Calculated properties

Compound & Symmetry & System & Theory & Remark & Result \\
\hline
tetragonal barium tin tetrafluoride & - & neutral F vacancy defect (next to 1 Sn), 24-atom host supercell & vdW-DF-cx & doubtful & total magnetic moment per cell 0.333 Bohr magnetons; maximum atom-resolved spin moment 0.147 Bohr magnetons \\
ScIn2AlN4 & Cmmm & neutral N interstitial, 32-atom cell & GGA-PBEsol & doubtful & total magnetic moment per cell 0.495 Bohr magnetons; maximum atom-resolved spin moment 0.061 Bohr magnetons \\
AlScY$_2$O$_6$ & P-6m2 & neutral H interstitial defect, 30-atom host supercell & SCAN & - & total magnetic moment per cell 1 Bohr magnetons; maximum atom-resolved spin moment 0.285 Bohr magnetons \\
InSbNi2O6 & R3 & neutral Sb-on-In antisite, 40-atom cell & TPSS & not the ground state & total magnetic moment per cell 16 Bohr magnetons; maximum atom-resolved spin moment 1.607 Bohr magnetons \\
cadmium thiochromite (CdCr$_2$S$_4$) & I4$_1$/amd & Ga dopant on a Cd site, site fraction 1/4 & GGA-PBEsol & doubtful: the moment doesn't fit the electron count, so bands are partly filled on this k-mesh & total magnetic moment per cell 23.11 Bohr magnetons; maximum atom-resolved spin moment 2.663 Bohr magnetons \\
8H-carborundum & P6$_3$mc & P dopant on a C site (site 2 of 4), dopant: P, 12.5% & PBE+D3(BJ) & doubtful & total magnetic moment per cell 0.200 Bohr magnetons; maximum atom-resolved spin moment 0.015 Bohr magnetons \\
S & P3221 & As substituting for S, 1 in 27 & PBE+D3(BJ) & - & total magnetic moment per cell 1 Bohr magnetons; maximum atom-resolved spin moment 0.684 Bohr magnetons \\
GaAlPSb & Cm & Ni substituting for Al, under -1.5% of biaxial strain in the (10-10) plane (on the ordered crystal's own axes), 1 in 9 & GGA-PBEsol & - & total magnetic moment per cell 1.02 Bohr magnetons; maximum atom-resolved spin moment 0.424 Bohr magnetons \\
Hf$_2$ZrBa$_3$O$_9$ & P4/mmm & vanadium dopant on a Hf site, site fraction 1/4 & DFT-LDA & doubtful & total magnetic moment per cell 1.001 Bohr magnetons \\
lanthanum(III) phosphate (LaPO$_4$) & I4$_1$/amd & Cl dopant on an O site, site fraction 1/24 & PW91 & - & total magnetic moment per cell 1 Bohr magnetons; maximum atom-resolved spin moment 0.501 Bohr magnetons \\
Ti$_2$Sc$_2$O$_7$ & C2/m & Mg dopant on a Sc site, dopant: Mg, 16.7% & r²SCAN & - & total magnetic moment per cell 0.999 Bohr magnetons; maximum atom-resolved spin moment 0.140 Bohr magnetons \\
ordered Ge$_{0.5}$Si$_{0.5}$O$_2$ & P2$_1$/c & neutral Si vacancy defect, 36-atom host supercell & GGA-PBE & doubtful: the moment doesn't fit the electron count, so bands are partly filled on this k-mesh & total magnetic moment per cell 3.604 Bohr magnetons; maximum atom-resolved spin moment 0.492 Bohr magnetons \\
manganese thiochromite (MnCr$_2$S$_4$) & Fd-3m & neutral Cr vacancy defect, 28-atom host supercell & GGA-PBEsol & doubtful: the moment doesn't fit the electron count, so bands are partly filled on this k-mesh & total magnetic moment per cell 2.158 Bohr magnetons; maximum atom-resolved spin moment 3.713 Bohr magnetons \\
Mn$_3$Cd$_2$Te$_5$ & Cm & Se dopant on a Te site (site 4 of 5), site fraction 1/15 & GGA-PBEsol & not the ground state & total magnetic moment per cell 44.95 Bohr magnetons; maximum atom-resolved spin moment 4.303 Bohr magnetons \\
NbTaLi$_2$O$_6$ & R3 & Pd dopant on a Li site (site 2 of 2), site fraction 1/8 & GGA-PBE & - & total magnetic moment per cell 1 Bohr magnetons; maximum atom-resolved spin moment 0.708 Bohr magnetons \\
NiCo$_8$Nb$_2$Ta & Pmm2 & Mn dopant on a Co site (site 4 of 8), dopant: Mn, 12.5% & DFT-LDA & doubtful & total magnetic moment per cell 1.566 Bohr magnetons \\
Ca$_2$AsCl & P3m1 & neutral As vacancy defect, 36-atom host supercell & HSE06@PBE & doubtful: a single step from semilocal orbitals may not be sound here & total magnetic moment per cell 1 Bohr magnetons; maximum atom-resolved spin moment 0.021 Bohr magnetons \\
ZnCoO$_3$ & R-3 & Ga dopant on a Zn site, site fraction 1/8 & GGA-PBE & - & total magnetic moment per cell 7 Bohr magnetons; maximum atom-resolved spin moment 0.674 Bohr magnetons \\
In$_2$GeSiO$_7$ & Cm & Mg dopant on an In site, dopant: Mg, 16.7% & GGA-PBEsol & - & total magnetic moment per cell 0.999 Bohr magnetons; maximum atom-resolved spin moment 0.248 Bohr magnetons \\
ordered Mg$_{0.8}$Zn$_{0.2}$O & R-3m & Cl dopant on an O site (site 3 of 3), site fraction 1/20 & GGA-PBEsol & doubtful & total magnetic moment per cell 0.125 Bohr magnetons; maximum atom-resolved spin moment 0.016 Bohr magnetons \\
ordered Cd$_{0.25}$Hg$_{0.75}$Te & P-43m & As dopant on a Te site, dopant: As, 12.5% & HSEsol & doubtful & total magnetic moment per cell 0.250 Bohr magnetons; maximum atom-resolved spin moment 0.045 Bohr magnetons \\
galaxite (manganese(II) aluminate) & - & neutral Al antisite on the Mn site, 28-atom host supercell & r²SCAN & doubtful: the moment doesn't fit the electron count, so bands are partly filled on this k-mesh & total magnetic moment per cell 4.989 Bohr magnetons; maximum atom-resolved spin moment 4.394 Bohr magnetons \\
Ba2CuO2Cl & R-3m & Cd substituting for Cu, 1 in 4 & GGA-PBE & - & total magnetic moment per cell 0.999 Bohr magnetons; maximum atom-resolved spin moment 0.304 Bohr magnetons \\
SnSSe & P3m1 & Bi dopant on a Se site, (0001)-oriented, in-plane biaxial strain of -1.2%, 1 of 9 sites doped & DFT-LDA & doubtful & total magnetic moment per cell 0.001 Bohr magnetons; maximum atom-resolved spin moment 0.000 Bohr magnetons \\
Al$_2$GaSb$_3$ & P3m1 & neutral Sb vacancy defect (next to 1 Al and 3 Ga), 24-atom host supercell & PBEsol+D3(BJ) & doubtful & total magnetic moment per cell 0.328 Bohr magnetons; maximum atom-resolved spin moment 0.070 Bohr magnetons \\
lithium bisulfide (LiHS) & Pmc2$_1$ & P dopant on a S site (site 1 of 2), site fraction 1/8 & r²SCAN & - & total magnetic moment per cell 1 Bohr magnetons; maximum atom-resolved spin moment 0.362 Bohr magnetons \\
Zn4SSe2Te & Pmm2 & As substituting for Te, 1 in 4 & GGA-PBEsol & doubtful & total magnetic moment per cell 0.256 Bohr magnetons; maximum atom-resolved spin moment 0.039 Bohr magnetons \\
AlBN$_2$ & P3m1 & Zn dopant on an Al site, site fraction 1/9 & WC & doubtful: the moment doesn't fit the electron count, so bands are partly filled on this k-mesh & total magnetic moment per cell 0.765 Bohr magnetons; maximum atom-resolved spin moment 0.081 Bohr magnetons \\
Ti$_3$SrBa$_2$O$_9$ & P4mm & neutral Ba vacancy defect (site 2 of 2), 30-atom host supercell & GGA-PBEsol & doubtful: the moment doesn't fit the electron count, so bands are partly filled on this k-mesh & total magnetic moment per cell 1.687 Bohr magnetons; maximum atom-resolved spin moment 0.139 Bohr magnetons \\
Mg$_2$GeHfO$_6$ & R3 & neutral Mg vacancy defect (site 2 of 2), 40-atom host supercell & r²SCAN & - & total magnetic moment per cell 2 Bohr magnetons; maximum atom-resolved spin moment 0.337 Bohr magnetons \\
TlAlF4 & P4/mmm & O substituting for F (1-fold site), 6.25% O & GGA-PBE & - & total magnetic moment per cell 1 Bohr magnetons; maximum atom-resolved spin moment 0.384 Bohr magnetons \\
CrPS4 & C2/m & neutral P-on-Cr antisite, 36-atom cell & rVV10 & - & total magnetic moment per cell 15 Bohr magnetons; maximum atom-resolved spin moment 2.598 Bohr magnetons \\